{"formula": "rhombohedral VMn11Ga2Al2", "sg": "#166", "xc": "r²SCAN", "d_NN(Mn–Mn) [Å]": 2.61, "nearest-neighbour Mn–Ga distance [Å]": 2.62, "nearest-neighbour V–Mn distance [Å]": 2.63, "nearest-neighbour Mn–Al distance [Å]": 2.65}
{"formula": "cubic TiNi2Zn3", "sg": "#227", "xc": "r²SCAN", "nearest-neighbour Ti–Ni distance [Å]": 2.39, "nearest-neighbour Ni–Zn distance [Å]": 2.51}
{"formula": "monoclinic Li3YPu2Te6", "sg": "#12", "xc": "r2SCAN+rVV10", "nearest-neighbour Li–Te distance [Å]": 3.02, "nearest-neighbour Y–Te distance [Å]": 3.08, "nearest-neighbour Pu–Te distance [Å]": 3.13}
{"formula": "trigonal Ra3Bi2FeO9", "sg": "#164", "xc": "r2SCAN+U", "nearest-neighbour Fe–O distance [Å]": 2.05, "nearest-neighbour Bi–O distance [Å]": 2.16, "nearest-neighbour Ra–O distance [Å]": 2.99}
{"formula": "monoclinic CdCrF5", "sg": "#15", "xc": "r2SCAN+U", "nearest-neighbour Cr–F distance [Å]": 1.88, "nearest-neighbour Cd–F distance [Å]": 2.15}
{"formula": "C6H11NO2", "sg": "P21/c", "xc": "r2SCAN+rVV10", "nearest-neighbour H–O distance [Å]": 0.99, "nearest-neighbour H–N distance [Å]": 1.02, "nearest-neighbour C–H distance [Å]": 1.09, "nearest-neighbour C–O distance [Å]": 1.24, "nearest-neighbour C–N distance [Å]": 1.34}
{"formula": "Ti3Ni4Al", "sg": "P4/mmm", "xc": "r²SCAN", "nearest-neighbour Ti–Ni distance [Å]": 2.56, "nearest-neighbour Ni–Al distance [Å]": 2.57}
{"formula": "Sr2CaAu6", "sg": "P6/mmm", "xc": "r²SCAN", "d_NN(Au–Au) [Å]": 2.72, "nearest-neighbour Ca–Au distance [Å]": 3.31, "nearest-neighbour Sr–Au distance [Å]": 3.33}